Q: What does rev-vdW-DF2 give for SbP5 (space group Cm)?
A: The shear modulus (Hill average) is 24.16 GPa, the Young's modulus (Hill average) is 57.95 GPa and the Poisson's ratio (Hill average) is 0.199.

Q: What does HSE give for NaZnCdAlSe3S (space group P1)?
A: The shear modulus (Hill average) is 17.39 GPa, the Young's modulus (Hill average) is 46.60 GPa, the highest zone-centre vibration of the computed cell is 422.7 cm⁻¹, the energy of mixing from NaCd2AlSe3S and NaZn2AlSe3S in the Cm structure is -3.353 meV/atom, the Poisson's ratio (Hill average) is 0.340 and the longitudinal speed of sound in a polycrystal is 4.189 km/s.

Task: estimate the PET-OMat-S (machine-learned potential) result for HfNbC2 (space group R3m).
Answer: shear modulus (Hill average) 123.1 GPa, Young's modulus (Hill average) 315.4 GPa, elastic constant C11 430.9 GPa, elastic constant C12 125.5 GPa, elastic constant C13 129.0 GPa and elastic constant C33 548.0 GPa

Q: What does PET-OMAD-S (machine-learned potential) give for CsRbCa₂AsSb (space group #99)?
A: The shear modulus (Hill average) is 10.55 GPa, the Young's modulus (Hill average) is 26.73 GPa, the elastic constant C11 is 39.59 GPa, the elastic constant C12 is 6.42 GPa, the elastic constant C13 is 12.84 GPa and the elastic constant C33 is 28.90 GPa.

Task: estimate the PET-OMat-S+D3(BJ) (machine-learned potential) result for K2ZnSiTe4 (space group I-42m).
Answer: shear modulus (Hill average) 12.74 GPa, Young's modulus (Hill average) 31.71 GPa, elastic constant C11 33.33 GPa, elastic constant C12 13.18 GPa, elastic constant C13 10.18 GPa and elastic constant C33 55.38 GPa

Q: What does MACE-MPA-0 (machine-learned potential) give for Ta₃VMo₂ (space group #123)?
A: The shear modulus (Hill average) is 64.85 GPa, the Young's modulus (Hill average) is 178.2 GPa, the elastic constant C11 is 403.2 GPa, the elastic constant C12 is 148.4 GPa, the elastic constant C13 is 155.2 GPa and the elastic constant C33 is 395.5 GPa.

Task: estimate the PET-OMat-S (machine-learned potential) result for ZnAlPSe (space group R3m).
Answer: shear modulus (Hill average) 37.56 GPa, Young's modulus (Hill average) 95.19 GPa, elastic constant C11 124.7 GPa, elastic constant C12 42.89 GPa, elastic constant C13 35.35 GPa and elastic constant C33 136.5 GPa

Task: estimate the PET-MAD-S 1.6 (machine-learned potential) result for SrCaNI (space group P63mc).
Answer: shear modulus (Hill average) 31.45 GPa, Young's modulus (Hill average) 77.72 GPa, elastic constant C11 97.26 GPa, elastic constant C12 34.50 GPa, elastic constant C13 20.81 GPa and elastic constant C33 95.50 GPa

Task: estimate the PET-OMat-S (machine-learned potential) result for Ti₂MoRu (space group #225).
Answer: shear modulus (Hill average) 57.04 GPa, Young's modulus (Hill average) 155.3 GPa, elastic constant C11 304.3 GPa, elastic constant C12 127.7 GPa, elastic constant C44 42.27 GPa and Poisson's ratio (Hill average) 0.361

Task: estimate the PET-OMAD-S (machine-learned potential) result for Ga₅N₂P₃ (space group #44).
Answer: shear modulus (Hill average) 57.68 GPa, Young's modulus (Hill average) 145.7 GPa, Poisson's ratio (Hill average) 0.263, Vickers hardness (empirical estimate) 8.709 GPa, longitudinal speed of sound in a polycrystal 6.086 km/s and transverse speed of sound in a polycrystal 3.452 km/s

Q: What does PET-MAD-S 1.6 (machine-learned potential) give for AuSbO₄ (space group #82)?
A: The shear modulus (Hill average) is 15.42 GPa, the Young's modulus (Hill average) is 41.56 GPa, the elastic constant C11 is 126.3 GPa, the elastic constant C12 is -22.86 GPa, the elastic constant C13 is 35.84 GPa and the elastic constant C33 is 59.70 GPa.

Q: What does PET-OMat-S+D3(BJ) (machine-learned potential) give for ScSb₃Se₄Te₂ (space group #6)?
A: The shear modulus (Hill average) is 20.05 GPa, the Young's modulus (Hill average) is 51.05 GPa and the Poisson's ratio (Hill average) is 0.273.

Q: What does MACE-MPA-0 (machine-learned potential) give for Sc3Ag2Zn (space group P4/mmm)?
A: The shear modulus (Hill average) is 34.26 GPa, the Young's modulus (Hill average) is 88.05 GPa, the elastic constant C11 is 92.23 GPa, the elastic constant C12 is 54.15 GPa, the elastic constant C13 is 56.05 GPa and the elastic constant C33 is 98.51 GPa.

Task: estimate the MACE-MPA-0 (machine-learned potential) result for ScSbSe (space group #129).
Answer: shear modulus (Hill average) 33.51 GPa, Young's modulus (Hill average) 83.86 GPa, elastic constant C11 105.8 GPa, elastic constant C12 52.38 GPa, elastic constant C13 19.70 GPa and elastic constant C33 112.9 GPa

Q: What does MACE-MPA-0 (machine-learned potential) give for Hf₂RhAg₃ (space group #99)?
A: The shear modulus (Hill average) is 31.78 GPa, the Young's modulus (Hill average) is 87.88 GPa, the elastic constant C11 is 136.3 GPa, the elastic constant C12 is 129.0 GPa, the elastic constant C13 is 102.2 GPa and the elastic constant C33 is 183.7 GPa.

Q: What does PET-OMAD-S (machine-learned potential) give for Al4PAs3 (space group Pm)?
A: The shear modulus (Hill average) is 36.48 GPa, the Young's modulus (Hill average) is 93.42 GPa, the Poisson's ratio (Hill average) is 0.280, the Vickers hardness (empirical estimate) is 5.509 GPa, the longitudinal speed of sound in a polycrystal is 5.936 km/s and the transverse speed of sound in a polycrystal is 3.280 km/s.